Calculated properties

1. Cr3CsKS4 (P1, no. 1): r2SCAN+rVV10 average volume per atom 25.0 Å3/atom
2. BaLa2S4 (Pm, no. 6): r²SCAN average volume per atom 33.3 Å3/atom
3. LiSbSe2 (Pnnm, no. 58): r2SCAN+rVV10 computed energy gap 0.00 eV
4. UTaN2 (P63/mmc): r²SCAN enthalpy of formation -1.42 eV atom⁻¹
5. AlBiO3 (Cm, no. 8): r²SCAN magnetic moment per atom 0.00 μB/atom
6. AlAsSc4 (I4mm, no. 107): r²SCAN average volume per atom 21.2 Å3/atom
7. RhRu2V (Cmcm, no. 63), spin polarisation off: r²SCAN bulk modulus B 283 GPa
8. Mg2S4Si (I-42m, no. 121): GGA-PBE average volume per atom 23.9 Å3/atom
9. Ba4GeO4Si (Pmn2_1, no. 31): r²SCAN magnetic moment per atom 0.00 μB/atom
10. K4Mn7As6 (C2): r²SCAN enthalpy of formation -0.57 eV atom⁻¹
11. Cl6Mo2Te6W3 (P31m, no. 157): r2SCAN+rVV10 largest atom-resolved magnetic moment 1.97 Bohr magnetons, saturation magnetisation μ_0M_s 0.00 T, energy gain of the FM state over the most stable alternative spin configuration -92 meV per magnetic atom
12. Au4In (P2_1/m, no. 11): r²SCAN modulus of elasticity in shear 20 GPa, Young's modulus 58 GPa
13. KCeSe4 (P4/nbm): r²SCAN largest atom-resolved magnetic moment 0.96 Bohr magnetons, saturation magnetisation μ_0M_s 0.07 T, energy gain of the FM state over the most stable alternative spin configuration 0.0 meV per magnetic atom
14. Hf6PdSb (Fm-3m, no. 225): r²SCAN mass per unit volume 13.14 g/cm³, energy relative to the most stable decomposition products 104 meV atom⁻¹, cohesive energy of the solid 5.91 eV atom⁻¹, density of states at the Fermi level 0.66 per eV per atom
15. CoHMn2O6 (Pmn2_1, no. 31): r2SCAN+rVV10 largest atom-resolved magnetic moment 2.36 Bohr magnetons, saturation magnetisation μ_0M_s 0.00 T, energy gain of the FM state over the most stable alternative spin configuration -23 meV per magnetic atom
16. O4SiTi (I-4, no. 82): r²SCAN enthalpy of formation -3.10 eV atom⁻¹